Computed values

With GGA-PBEsol, we obtain for Co2Fe3Ni (P4mm) a unit-cell parameter a of 2.447 Å, a c-axis length of 10.77 Å, a calculated density of 8.861 g/cc, an average nearest-neighbour interatomic distance of 2.446 Å and a separation of the closest pair of atoms of 2.443 Å.
Calculations on I3InSn (Cmcm) with GGA-PBEsol yield a unit-cell parameter a of 4.512 Å, a cell length b of 14.69 Å and a c-axis length of 11.51 Å.
Calculations on CsFI (I4/mmm) with r²SCAN yield a unit-cell parameter a of 4.396 Å, a c-axis length of 21.40 Å, a calculated density of 4.478 g/cc, an average nearest-neighbour interatomic distance of 2.721 Å and a separation of the closest pair of atoms of 2.625 Å.
With r²SCAN, we obtain for S2Si (C2) a unit-cell parameter a of 18.68 Å, a cell length b of 5.191 Å and a c-axis length of 5.592 Å.
Calculations on Se substituting for S (next to 2 Te and 1 Zr) in a sheet of ZrTeS4 (1 in 48) with r²SCAN (remark: doubtful: the cells may differ in a second way, such as a distortion that only some of them made, so their differences needn't come from the stated change) yield a unit-cell parameter a of 3.760 Å, a cell length b of 6.602 Å, a z_max − z_min of the atomic positions of 3.195 Å, an average bond length at the dopant site (3 nearest neighbors) of 2.757 Å and a relative variation of the area per atom of 0.640 %.
With r²SCAN, we obtain for substitutional Ge on the As site (GeAs) (site 1 of 3) in ordered GaP0.125As0.875 (Fmm2) (1 in 21) a unit-cell parameter a of 7.980 Å, a cell length b of 15.92 Å, a c-axis length of 11.29 Å, an average bond length at the dopant site (4 nearest neighbors) of 2.413 Å and a volume change per atom of 0.037 %.
With r²SCAN, we obtain for AlAu2Zr (P63/mmc) a unit-cell parameter a of 4.422 Å, a c-axis length of 8.726 Å, a calculated density of 11.51 g/cc, an average nearest-neighbour interatomic distance of 2.730 Å and a separation of the closest pair of atoms of 2.669 Å.
Calculations on substitutional Cd on the Hg site (CdHg) in Ag2HgI4 (P-42m) (25% Cd) with HSE (remark: doubtful) yield a unit-cell parameter a of 6.592 Å and a volume change per atom of 0.043 %.
With r²SCAN, we obtain for Al4As3Ga3P4 (R3m) a unit-cell parameter a of 3.927 Å and a c-axis length of 67.40 Å.
With r²SCAN, we obtain for substitutional Ti on the Hf site (TiHf) in Al4HfTa (F-43m) (1 in 4) a unit-cell parameter a of 7.282 Å, an average bond length at the dopant site (16 nearest neighbors) of 3.039 Å and a volume change per atom of -0.938 %.
Calculations on Al substituting for Ga in Sr2RuGa (R3m) (14.3% Al) with r²SCAN yield a unit-cell parameter a of 4.282 Å, a c-axis length of 25.00 Å, an average bond length at the dopant site (3 nearest neighbors) of 2.459 Å and a volume change per atom of 0.165 %.
With r²SCAN, we obtain for Sb substituting for Sn in AgSnInSe3 (Cmcm) (1 in 6) a unit-cell parameter a of 3.941 Å, a cell length b of 14.01 Å, a c-axis length of 11.01 Å, an average bond length at the dopant site (6 nearest neighbors) of 2.923 Å and a volume change per atom of -1.216 %.
Calculations on substitutional I on the S site (IS) (site 2 of 3) in ordered CdS0.6Te0.4 (R3m) (1 in 12) with r²SCAN yield a unit-cell parameter a of 4.393 Å, a c-axis length of 53.65 Å, an average bond length at the dopant site (4 nearest neighbors) of 3.027 Å and a volume change per atom of 2.834 %.
Calculations on substitutional Br on the O site (BrO) in alpha-AgAlO2 (1 in 14) with r²SCAN yield a unit-cell parameter a of 2.907 Å, a c-axis length of 19.46 Å, an average bond length at the dopant site (4 nearest neighbors) of 2.464 Å and a volume change per atom of 7.862 %.
Calculations on ordered Sn0.6Si0.4 (Imma) with r²SCAN yield a unit-cell parameter a of 4.274 Å, a cell length b of 4.332 Å, a c-axis length of 30.84 Å, a calculated density of 4.796 g/cc, an average nearest-neighbour interatomic distance of 2.590 Å and an average distance between Si and its 4 nearest neighbours of 2.546 Å.
Calculations on Cu substituting for V in Sr3V2O8 (R-3m) (1 in 4) with r²SCAN yield a unit-cell parameter a of 5.559 Å and a c-axis length of 20.34 Å.
Calculations on Hf2Se10Sn2Zr (P-1) with r2SCAN+D3(BJ) yield a unit-cell parameter a of 3.780 Å, a cell length b of 7.360 Å and a c-axis length of 14.55 Å.
With GGA-PBEsol, we obtain for Cr2V (I4/mmm) a unit-cell parameter a of 2.857 Å, a c-axis length of 8.605 Å, a calculated density of 7.326 g/cc, an average nearest-neighbour interatomic distance of 2.460 Å and a separation of the closest pair of atoms of 2.441 Å.
With GGA-PBEsol, we obtain for substitutional W on the Mo site (WMo) in lacunar spinel GaMo4S8 (F-43m) (25% W) a unit-cell parameter a of 9.666 Å, an average bond length at the dopant site (9 nearest neighbors) of 2.567 Å and a volume change per atom of 0.027 %.
With r2SCAN+D3(BJ), we obtain for S2Se2SnZr (C2/m) a unit-cell parameter a of 13.67 Å, a cell length b of 3.728 Å, a c-axis length of 6.568 Å, a calculated density of 4.822 g/cc, an average nearest-neighbour interatomic distance of 2.612 Å and an average distance between Zr and its 6 nearest neighbours of 2.628 Å.
Calculations on HfIr2Zn (Fm-3m) with r²SCAN yield a unit-cell parameter a of 6.270 Å.
Calculations on substitutional Ga on the In site (GaIn) in AgInTe2 (P-4m2) (1 in 8) with r²SCAN yield a unit-cell parameter a of 4.518 Å, a c-axis length of 6.586 Å, an average bond length at the dopant site (4 nearest neighbors) of 2.666 Å and a volume change per atom of -1.257 %.
With GGA-PBEsol, we obtain for CaF8LiU (I-4) a unit-cell parameter a of 5.257 Å and a c-axis length of 10.80 Å.
With r²SCAN, we obtain for Nb4Ru (C2/m) a unit-cell parameter a of 7.948 Å, a cell length b of 4.589 Å, a c-axis length of 5.351 Å, a calculated density of 9.254 g/cc, an average nearest-neighbour interatomic distance of 2.761 Å and an average distance between Nb and its 8 nearest neighbours of 2.810 Å.